DFT results

| Crystal | Symmetry | System | Method | Remark | Result |
|---|---|---|---|---|---|
| amorphous InGaZnO_x (In/Ga/Zn molar ratio 5/1/6) | - | O atom (bonded to 1 In and 2 Zn; 3.80 Å from the defect) at interstitial H (charge -1; as H on metal; nearest metals Zn at 1.6 Å, In at 2.0 Å, Zn at 3.0 Å, Ga at 3.1 Å and Zn at 3.2 Å) | r2SCAN | not checked against measurements; a learned potential made the glass; usually not the lowest form at this charge; without the cell's charged background, about 0.2 eV higher per unit of positive charge; with the core hole its sign may differ | initial-state O 1s binding-energy shift (relative to its element's mean in the defect-free film) 0.34 eV; initial-state O 1s binding-energy shift (relative to the same atom without the defect) 0.05 eV |
| Si₃N₄/Si(001) | - | N atom (bonded to 3 Si at 1.71 to 1.84 Å; 2.4 Å from the defect's centre; 3.0 Å into the amorphous Si3N4 from the interface) at interstitial H (charge -1; 1.1 Å into the amorphous Si3N4 from the interface) in a stack | r2SCAN ΔSCF on HSE06 geometries | atoms' shifts narrowly missed their lab check; one small model of the interface | core-level N 1s binding-energy shift (relative to the mean line inside the amorphous Si3N4 without the defect) -1.23 eV |
| c-BN | - | Hᵢ center, charge state q = 0, spin S = 1/2, defect density 1×10²⁰ cm⁻³ | PBEsol (partly with r2SCAN force constants) + T-matrix and Boltzmann transport | the same calculation in r2SCAN missed its lab check; leaves out scattering by the defect's spin or reorientation; from a small supercell, whose images affect the defect strongly | mean phonon-defect scattering rate from the force-constant change alone (3 THz) 0.046 ns⁻¹; mean phonon-defect scattering rate from the force-constant change alone (4 THz) 0.16 ns⁻¹; mean phonon-defect scattering rate from the force-constant change alone (6 THz) 0.97 ns⁻¹; mean phonon-defect scattering rate from the force-constant change alone (8 THz) 4.0 ns⁻¹; mean phonon-defect scattering rate from the force-constant change alone (12 THz) 69 ns⁻¹; mean phonon-defect scattering rate from the force-constant change alone (16 THz) 74 ns⁻¹ |
| amorphous oxide of In and Ga in the atomic ratio 1:1 | - | In atom (bonded to 7 O; 3.38 Å from the defect) at interstitial H (charge +1; as a hydroxyl; nearest metals In at 2.6 Å, In at 2.7 Å, In at 2.7 Å, In at 3.0 Å and Ga at 3.0 Å) | r2SCAN | not checked against measurements; a learned potential made the glass; includes a lasting rearrangement of the glass; without the cell's charged background, about 0.2 eV higher per unit of positive charge; with the core hole its sign may differ | initial-state In 1s binding-energy shift (relative to its element's mean in the defect-free film) -0.08 eV; initial-state In 1s binding-energy shift (relative to the same atom without the defect) -0.20 eV |
| MgO | Fm-3m | B on O's site, charge +3, B relaxed off the site, like an interstitial beside a vacancy, no free-carrier scattering, 1e20 defects/cm³ | r2SCAN + T-matrix and Boltzmann transport | this method missed its lab check on dopants that give free carriers; the defect's scattering is probably a little low | lattice thermal conductivity at 300 K (free paths limited by boundaries to 20 nm) 14.0 W/(m K); lattice thermal conductivity at 300 K (free paths limited by boundaries to 100 nm) 20.5 W/(m K); lattice thermal conductivity at 300 K (free paths limited by boundaries to 1000 nm) 27.2 W/(m K) |
| gaseous TaCl4(O2CH)⁻ | - | doublet, anion of: tetrachloro(formato)tantalum | ωB97X-D3(BJ) | - | zero-point energy 0.786 eV |
| gas-phase dissociative electron attachment e⁻ + Ge(SiMe3)Cl3 → GeCl3 + SiMe3⁻ | - | - | r2SCAN-D4//ωB97X-D3(BJ) | not checked against measurements | thermochemical threshold energy at 0 K 2.50 eV |
| clean Cu(111) surface after addition of 1.5 F/nm² | - | recoil ejection of F from the surface, 4.365 eV primary knock-on atom F in the topmost position, 3 F–Cu bonds to the slab, directed along the normal toward vacuum, 0.66 nm² cell, 0 K, one simulation | r2SCAN molecular dynamics | may be off, as the trajectory didn't conserve energy well; the fragment may still share charge with the slab where its flight was stopped | gain in potential energy (at 8.25 fs) 0.72 eV; gain in potential energy (at 17.72 fs) 1.81 eV; gain in potential energy (at 27.1 fs) 2.55 eV; gain in potential energy (at 40.57 fs) 3.06 eV |
| S_i (within the layer) in free-standing single-layer GaS | - | - | rev-vdW-DF2 | the same atoms are lower as another defect; such values missed their lab check | transition level above valence band (-1/-2) 3.11 eV; transition level below conduction band (-1/-2) -0.69 eV; transition level relative to the vacuum level (-1/-2) -3.33 eV |
| orthorhombic Hf0.5Zr0.5O2(100) on amorphous SiO2 | - | interstitial H (charge -1; 4.1 Å into the orthorhombic Hf0.5Zr0.5O2 from the interface; nearest its centre are H at 0.0 Å, Hf at 2.0 Å and O at 2.1 Å) in a stack | PBEsol on HSE06 geometries | atoms' shifts narrowly missed their lab check; one small model of the interface; the alloy is an ordered stand-in | initial-state Hf 4f binding-energy shift caused by the defect (one atom 2.0 Å from the defect's centre) -0.23 eV; initial-state O 1s binding-energy shift caused by the defect (one atom 2.1 Å from the defect's centre) -0.14 eV; initial-state Zr 3d binding-energy shift caused by the defect (one atom 2.1 Å from the defect's centre) 0.00 eV; initial-state Zr 3d binding-energy shift caused by the defect (one atom 2.2 Å from the defect's centre) -0.04 eV; initial-state O 1s binding-energy shift caused by the defect (one atom 2.3 Å from the defect's centre, the 3rd highest in value of 3 sorts there) -0.20 eV; initial-state O 1s binding-energy shift caused by the defect (mean over 2 atoms 2.3 Å from the defect's centre, the 2nd highest in value of 3 sorts there) -0.08 eV |
| amorphous Si₃N₄ surface with 4.3 NH₂ nm⁻² and 4.3 NH nm⁻² | - | reaction [C6H5S]* + Ru(tmm)(CO)3 → [C6H5S]Ru(tmm)(CO)2* + CO (Ru(tmm)(CO)3 = tricarbonyl(trimethylenemethane)ruthenium) at a full inhibitor layer of benzenethiol (bound by PhSH + NH2* → C6H5S* + NH3; 3.4 per nm²), less one molecule per cell,, supercell area 1.16 nm², p_gas = 10 Pa | transition-state theory on rev-vdW-DF2//r2SCAN+rVV10 | not checked against measurements; its edge-sharing tetrahedra may be unusually reactive; no saddle was found; one patch of a glass that a learned potential made; the products lie above the transition state; the slab has a lower form; with estimated vibrations | log10 of the reaction probability per collision (250 °C) -20.5 |
| bare (110) face of RuAl | - | surface Al atom (bonded to 6 Ru and 4 Al, and to Ta of the adsorbate; 0.1 Å below the adsorbate-free surface's top heavy atom; one of 2 alike) beside intact adsorbed Ta(NMe2)5, surface coverage 1.00 nm⁻² | PBEsol ΔSCF on r2SCAN+rVV10 geometries | its lab check passed, but had no case like this; at best metastable, as a reacted form is lower | core-level Al 2p3/2 binding-energy shift (relative to the substrate's own line) 0.12 eV |
| Cu₂O(100) model of the Cu native oxide, with 5.6 bridging OH sites per nm² | - | reaction Mo(NtBu)2(NMe2)2 → Mo(NtBu)2(NMe2)* + NMe2* (with further changes of bonds; Mo(NtBu)2(NMe2)2 = bis(tert-butylimido)bis(dimethylamido)molybdenum), lateral cell area: 1.43 nm² | r2SCAN+rVV10 | not checked against measurements; other bonds change too | reaction energy (from the separated reactants to the adsorbed products, with the surface annealed) -1.84 eV |
| gas-phase addition reaction of MoOCl₄ with H₂O giving Mo(OH)₂Cl₄ | - | - | ωB97X-D3(BJ) | - | Hirshfeld charge on the Mo in the first reactant 0.82 e; H-O distance (reacting bond in the second reactant) 0.96 Å; H-O Mayer bond order (reacting bond in the second reactant) 1.00 |
| aqueous cleavage of the Si-F bond of Si(OSiH3)3-F (a cluster model of fluorinated SiO2) by H3PO4 | - | associative pathway, 3 additional explicit waters, etchant concentration 1 mol/L | LC-ωPBE-D3(BJ)/SMD//B3LYP-D4 | this method missed its lab check | Gibbs energy of the reactant complex relative to the separated reactants (25 °C) 29.2 kJ/mol; Gibbs energy of the intermediate relative to the separated reactants (adduct, 25 °C) 46.1 kJ/mol; Gibbs energy of the second transition state relative to the separated reactants (Si-F breaks and H transfer, 25 °C) 70.8 kJ/mol; Gibbs energy of the product complex relative to the separated reactants (25 °C) 34.2 kJ/mol |
| reaction Mo(CH2CHCH2)Cp(CO)2* → Mo(CH2CHCH2)(CO)2* + (Cp)* on Mo(110) precovered with 2.9 CH2CHCH2 per nm² | - | simulation cell of 1.75 nm² in the surface plane | harmonic transition-state theory on r2SCAN+rVV10//rev-vdW-DF2 | the same calculation in rev-vdW-DF2 missed its lab check on clean surfaces' barriers; the layer rearranges into a higher form than its reference, and a lower one may exist; the search may have missed a lower arrangement of the layer; a lower path may have been missed; only an estimate, as no saddle converged; may be too fast, as any rise to the separated fragments isn't counted; DFT didn't follow the whole path | log10 of the reaction probability per collision from the gas (300 °C, if the layer doesn't block it) -5.7 |
| GaInO₄Zn | #10 | Sn_{Ga}–Oᵢ center, Ga and Zn ordered in rows, charge -1, atom: O with 2 Zn at 1.87 to 1.88 Å, 1 Sn at 1.93 Å and 1 O at 2.44 Å, part of the defect | HSE06 ΔSCF on r2SCAN geometries | such values missed their lab check | core-level O 1s binding-energy shift (relative to the mean over O's sites in the perfect crystal) -2.21 eV |
| alpha-quartz SiO2 | P3221 | P on Si's site next to a vacancy of O, charge -1, atom: Si with 4 O at 1.63 to 1.88 Å and 1 P at 2.33 Å, 1.2 Å from the defect | r2SCAN | - | Bader charge of Si (ground state) 2.95 e; change in the Bader charge of Si (from the perfect crystal) -0.28 e |
| cluster of 6 Cu atoms on freestanding single-layer MoS₂ with one S vacancy per 16 top-layer S sites | - | lowest-energy structure found, unreacted with the surface | rev-vdW-DF2 | the same calculation in r2SCAN+rVV10 missed its lab check; each separated part has a vacancy of its own | binding energy per atom against isolated adatoms (positive if bound) -0.29 eV; energy to detach one atom as an isolated adatom -0.12 eV; energy to split into adsorbed clusters of 4 and 2 atoms 0.17 eV; energy to split into adsorbed clusters of 3 and 3 atoms 0.08 eV |
| CCCCC adsorbed on Al/Ir-terminated IrAl(110) | - | - | rev-vdW-DF2 | this method missed its lab check | formation energy (against CH4(g) and H2(g)) 9.72 eV |
| Ca and Ti co-doped wurtzite Al₀.₆₇Sc₀.₃₃N (2.08% and 2.08% of cation sites, respectively) | - | stress-free, Al₃₀Sc₁₆TiCaN₄₈ SQS supercell, one configuration | r2SCAN+rVV10 | - | volume per cation site 23.30 Å³; c/a ratio 1.521; mean internal parameter u 0.3971 |
| In₂O₃ (amorphous) | - | O atom (bonded to 3 In; 2.90 Å from the defect) at interstitial H (charge -1; as H on metal; nearest metals In at 1.9 Å, In at 2.0 Å, In at 2.8 Å, In at 2.8 Å and In at 3.3 Å) | r2SCAN | such values missed their lab check; a learned potential made the glass; usually not the lowest form at this charge | quadrupole coupling C_Q of ¹⁷O 4.55 MHz; field-gradient asymmetry η 0.68 |
| layered hexagonal (held flat) Al0.75Sc0.25N with Gd on 2.08% of the cation sites | - | stress-free, one quasi-random Al35Sc12GdN48 cell | r2SCAN+rVV10 | - | mean Bader charge of Al 2.51 e; mean Bader charge of Sc 1.88 e; mean Bader charge of Gd 1.84 e; mean Bader charge of N -2.34 e |
| CoSi | P213 | F migration by the interstitial mechanism | RPBE + harmonic transition-state theory on rescaled r2SCAN geometries and vibrations | not checked against measurements; most of the impurity would be trapped at vacancies, so a measured diffusivity would be lower | log10 of the diffusivity in m²/s (100 °C) -13.3; log10 of the diffusivity in m²/s (400 °C) -10.2; log10 of the diffusivity in m²/s (800 °C) -8.7; activation energy of diffusion (Arrhenius slope at 400 °C) 0.52 eV; log10 of the diffusion prefactor D0 in m²/s (400 °C) -6.3 |
| amorphous HfO2 with 6.7 OH per nm² | - | reaction [I]* + HfCl4 → Cl* + [I]HfCl3 at a full inhibitor layer of iodoethane (bound by EtI → C2H5* + I*; 1.7 per nm²), 1.19 nm² cell | r2SCAN+rVV10 | not checked against measurements; one patch of a glass that a learned potential made | reaction energy (from the separated reactants to the separated products) 1.26 eV |
| CsCl-type NiAl(110) with 6.9 Cl/nm² at its interface with another CsCl-type NiAl(110) | - | from bottom to top, no twist between close-packed directions | PBEsol + Landauer transport | the same calculation in r2SCAN missed its lab check on sharp joins of pure metals; an idealized interface | specific resistance 21.2 fΩ m²; mean electron reflection probability 95.6 %; Landauer conductance per area 0.04516 ×10¹⁵ S/m² |
| NTa | #187 | Ni hopping between interstitial positions | r2SCAN | - | Bader charge of Ni (at the transition state) -0.16 e; magnetic moment of Ni (at the transition state) 0.0 μB; relaxation volume (at the transition state) 17.4 Å³; shortest Ni-N distance (at the transition state) 1.62 Å; shortest Ni-Ta distance (at the transition state) 2.09 Å |
| tetragonal (P42/nmc) ZrO2 with Sn on 3.12% of the cation sites and uncompensated vacancies on 3.12% of the O sites | - | stress-free, one quasi-random Zr31SnO62 cell | r2SCAN+rVV10 | - | mean Bader charge of Sn 0.49 e; mean Bader charge of Zr 2.68 e; mean Bader charge of O -1.35 e |
| CHCHCHCC* → CCHCHCC* + H* on Ru(101̄1) | - | - | rev-vdW-DF2 | not checked against measurements | reaction energy (each species adsorbed separately) -0.28 eV |
| gaseous Ru(Me-amd)2(CO)2 | - | name: dicarbonylbis(N,N'-dimethylacetamidinato)ruthenium | PBE0-D3(BJ)//ωB97X-D3(BJ) | not checked against measurements | vertical ionization energy 6.88 eV; adiabatic ionization energy 6.63 eV; adiabatic electron affinity 0.25 eV; anion vertical detachment energy 2.02 eV |
| yttrium-doped zinc blende Ga₀.₇₅Sc₀.₂₅N, 2.08 at.% on the cation sublattice | - | stress-free, Ga₃₅Sc₁₂YN₄₈ SQS supercell, one configuration | LDA | not checked against measurements | energy relative to the wurtzite phase 53.7 meV per formula unit |
| antipolar orthorhombic (Pbca) HfO2 with Nb on 6.25% of the cation sites and N on 3.12% of the anion sites | - | stress-free, one quasi-random Hf30Nb2O62N2 cell | r2SCAN | not checked against measurements | energy relative to the polar Pca21 phase -13.9 meV per formula unit |